First-principles data

crystal	space group	system	theory	E_strain [meV/atom]	⟨σ∥⟩ (tension positive) [GPa]
Fe₂Ni₃	R3̄m	-0.75% biaxial strain in the (0001) plane	EAM (force field)	1.372	-2.756